C14H6K2O18Tb2 [P-1, no. 2] by r2SCAN+rVV10 => ΔHf -1.4 eV/atom
AlCu3Y2Ge4 [P-4m2, no. 115] by r²SCAN => 4d orbital population per Y atom (occupied states) 2.2, occupied Y 4d band center relative to the Fermi level -3.18 eV, 3d orbital population per Cu atom (occupied states) 9.7, occupied Cu 3d band center relative to the Fermi level -4.03 eV, 3p orbital population per Al atom (occupied states) 2.1, occupied Al 3p band center relative to the Fermi level -5.30 eV
Nb2VIr [P42/mmc] by r²SCAN => interband ε2 at 0.5 eV 89, interband ε2 at 0.75 eV 84, interband ε2 at 1 eV 61, interband ε2 at 1.25 eV 52, interband ε2 at 1.5 eV 46, interband ε2 at 2 eV 37
Cd3KCs4F12 [Im-3m, no. 229] by r²SCAN => total magnetic moment per atom 0.1 μB/atom